PuBe13 (Fm-3c): theory against experiment

Band gap
- calculated, r2SCAN: 0.00 eV
- experiment: 0 eV (a metal, no gap)

Density
- calculated, r2SCAN: 4.48 g/cm³
- experiment: 4.36 g/cm³

Formation energy
- calculated, r2SCAN: -0.142 eV/atom
- experiment: -36 kcal/mol, or -0.112 eV/atom (formation enthalpy, 298 K)